formula  space group  case  theory  remark  vertical emission energy for radiative hole capture at charge state +1 [eV]  vertical valence-band-to-defect transition energy, initial charge +2 [eV]
monoclinic HfO2  P21/c  Te on O's site, on the O site with 3 Hf neighbours at a mean 2.08 Å, net spin 0 μB at charge +2 and 1 μB at charge +1  DD-r²SCAN  it has rearranged away from the named sites; a lower electronic state was found; one charge is never the lowest (negative U); the host also self-traps holes; such values missed their lab check  1.74  5.31